Simulation summary

With r2SCAN meta-GGA, we obtain for TaH3As2O9 (space group #5) a formation energy of -1.6 eV per atom. With r2SCAN meta-GGA, we obtain for BiSc2As (space group #194) a volume of 24 Å³ per atom. With r2SCAN meta-GGA, we obtain for Bi2MgHfO6 (space group P21/c) an energy above competing phases of 48 meV/atom. Calculations on CdIBr (space group #12) with r²SCAN+rVV10 yield a net magnetic moment of 0.0 μB per atom. With DFT (PBE), we obtain for Al6Re (space group #63) a net magnetic moment of 0.0 μB per atom. With r2SCAN meta-GGA, we obtain for TcNb (space group #227) a net magnetic moment of 0.0 μB per atom. Calculations on CrSeS (space group #12) with r²SCAN+rVV10 yield a volume of 19 Å³ per atom. With HSE06 hybrid DFT, we obtain for CuBiSe2 (space group #166) a calculated band gap of 0.7 eV. Calculations on MoMgO4 (space group #63) with r2SCAN meta-GGA yield a formation energy of -2.5 eV per atom. Experiment gives MoMgO4 (C2/m) a formation enthalpy of -1401.2 kJ/mol (298 K). Calculations on CdCl2 (space group #166) with r²SCAN+rVV10, averaged at 300 K yield a mean hole mass of 1.696 mₑ. With r2SCAN meta-GGA, we obtain for MgS2 (space group Pnnm) a formation energy of -1.1 eV per atom. With HSE06 hybrid DFT, we obtain for Ga2SrN2 (space group #166) a volume of 14 Å³ per atom.